Calculated properties

| formula | space group | case | theory | result |
|---|---|---|---|---|
| NbMoW5 | Cm | under biaxial strain of -1.5% in the (001) plane | r²SCAN | distance from niobium to the furthest atom in its first coordination sphere 2.823 Å; ε_⊥ (normal to the (001) plane) 1.520 % |
| Nb2MoIr3Co6 | Pmmm | - | PBEsol | distance from niobium to the furthest atom in its first coordination sphere 2.692 Å |
| NbV7B8 | C2 | +1% biaxial strain in the (001) plane | r²SCAN | distance from niobium to the furthest atom in its first coordination sphere 2.413 Å; ε_⊥ (normal to the (001) plane) -0.302 % |
| Ti2NbTe4 | C2/m | under biaxial strain of +0.75% in the (001) plane | PBEsol | distance from niobium to the furthest atom in its first coordination sphere 3.183 Å; ε_⊥ (normal to the (001) plane) -0.389 % |
| Sr2MgNbO6 | C2/m | +3% biaxial strain in the (001) plane | r²SCAN | distance from niobium to the furthest atom in its first coordination sphere 1.990 Å; ε_⊥ (normal to the (001) plane) -2.013 % |
| Ta8Nb3 | C2/m | external pressure of 3 GPa | r²SCAN | distance from niobium to the furthest atom in its first coordination sphere 2.857 Å; volumetric change -1.475 % |
| NbVMo4 | P21/m | under biaxial strain of +2.4% in the (001) plane | r²SCAN | distance from niobium to the furthest atom in its first coordination sphere 3.212 Å; ε_⊥ (normal to the (001) plane) -2.087 % |
| Ti2NbCo8Al | Fmmm | -1% biaxial strain in the (001) plane | r²SCAN | distance from niobium to the furthest atom in its first coordination sphere 2.755 Å; ε_⊥ (normal to the (001) plane) 0.965 % |